Task: estimate the r²SCAN result for Ta₃VC₂ (space group Pm, No. 6) (on the lattice of Ta3NbC2).
Answer: resistivity at 300 K 25.3 μΩ cm

Q: What does r²SCAN give for Sr₂Al₃Ge (space group R3̄m, No. 166) (on the lattice of Sr2Al3Sn)?
A: The resistivity at 300 K is 37.4 μΩ cm.